Computed values

- otherwise bare amorphous Al$_{2}$O$_{3}$ slab carrying 14.4 adsorbed HCl per nm², 1.11 nm² cell: r²SCAN+rVV10 (remark: a rebuilt layer, which a real surface needn't reach; from a provisional projection; one patch of a glass that a learned potential made) initial-state average ICOHP of the back bonds to O left unbroken, for surface Al that gains 1 added Cl neighbors -5.90 eV, avg. ICOHP (Al–O back bonds, intact), after modification, surface Al bound to 1 added Cl -5.46 eV
- initially bare tetragonal SrTiO3(001), SrO-ended, after replacing 9.9 O per nm² by S, 1.21 nm² cell: r²SCAN+rVV10 (remark: from a provisional projection; the slab may be too thin; this coverage is unstable against its neighbours, or a lower structure was missed) initial-state average ICOHP of the back bonds to O left unbroken, for surface Ti that gains 1 added S neighbors -4.57 eV, avg. ICOHP (Ti–O back bonds, intact), after modification, surface Ti bound to 1 added S -4.59 eV